Q: What does GLLB-SC give for C6H6N2O4S [Cc, monoclinic] (P = 3 GPa) (remark: doubtful)?
A: The average electron effective mass is 4.84 m_0.

Q: What does DFT (LDA) give for SnCl3Br [Pmn21, orthorhombic] (P = 2 GPa)?
A: The average electron effective mass is 0.61 m_0.

Task: estimate the r²SCAN+D3(BJ) result for K2NaNF6 [Fm-3m, cubic].
Answer: average electron effective mass 1.51 m_0

Task: estimate the DFT (r2SCAN) result for Sc2In2AlN5 [R3m] (R3m order with 12% unlike pairs).
Answer: average electron effective mass 0.66 m_0